TaPt6Cu (P4/mmm, #123) by r2SCAN meta-GGA => spectral reflectance R(λ) at 450 nm 67 %, spectral reflectance R(λ) at 550 nm 65 %, spectral reflectance R(λ) at 633 nm 61 %, spectral reflectance R(λ) at 650 nm 60 %
Sc5Pd6Al (Immm, #71) by r2SCAN meta-GGA => spectral reflectance R(λ) at 450 nm 28 %, spectral reflectance R(λ) at 550 nm 38 %, spectral reflectance R(λ) at 633 nm 54 %, spectral reflectance R(λ) at 650 nm 58 %
MgCuAs2 (Fmmm, #69) by r2SCAN meta-GGA => spectral reflectance R(λ) at 450 nm 35 %, spectral reflectance R(λ) at 550 nm 37 %, spectral reflectance R(λ) at 633 nm 43 %, spectral reflectance R(λ) at 650 nm 47 %
Pd8AuSn6 (R-3, #148) by r2SCAN meta-GGA => spectral reflectance R(λ) at 450 nm 56 %, spectral reflectance R(λ) at 550 nm 58 %, spectral reflectance R(λ) at 633 nm 64 %, spectral reflectance R(λ) at 650 nm 66 %
Ba2Zn2SnSi (P-6m2, #187) by r2SCAN meta-GGA => spectral reflectance R(λ) at 450 nm 36 %, spectral reflectance R(λ) at 550 nm 37 %, spectral reflectance R(λ) at 633 nm 44 %, spectral reflectance R(λ) at 650 nm 46 %
Ni4PtIn (F-43m, #216) by r2SCAN meta-GGA => spectral reflectance R(λ) at 450 nm 57 %, spectral reflectance R(λ) at 550 nm 63 %, spectral reflectance R(λ) at 633 nm 64 %, spectral reflectance R(λ) at 650 nm 64 %
Y6SiSe5 (C2/m, #12) by r2SCAN meta-GGA => spectral reflectance R(λ) at 450 nm 22 %, spectral reflectance R(λ) at 550 nm 20 %, spectral reflectance R(λ) at 633 nm 12 %, spectral reflectance R(λ) at 650 nm 16 %
La2Rh4Ge3 (Cmce, #64) by r2SCAN meta-GGA => spectral reflectance R(λ) at 450 nm 49 %, spectral reflectance R(λ) at 550 nm 52 %, spectral reflectance R(λ) at 633 nm 50 %, spectral reflectance R(λ) at 650 nm 50 %